Crystal & Space group & Method & Result \\
\hline
CsIrS₂ & No. 160 & PBEsol & hole mass (harmonic mean over directions) 0.873 m_e; shear modulus (Hill average) 41.92 GPa; Young's modulus (Hill average) 106.6 GPa; elastic constant C11 164.1 GPa; elastic constant C12 57.49 GPa \\
Mg3Hg2Se3Te2 & Cm & mTASK & hole mass (harmonic mean over directions) 0.442 m_e \\
KLaS₂ & No. 194 & r²SCAN & hole mass (harmonic mean over directions) 1.553 m_e \\
Ti₄Ni₄In₂BiSb & No. 82 & PBEsol & hole mass (harmonic mean over directions) 0.929 m_e; shear modulus (Hill average) 66.77 GPa; Young's modulus (Hill average) 171.3 GPa; highest zone-centre vibration of the computed cell 263.2 cm⁻¹; energy of mixing from Ti2Ni2InSb and Ti2Ni2InBi in the I-42d structure 0.822 meV/atom; Poisson's ratio (Hill average) 0.283 \\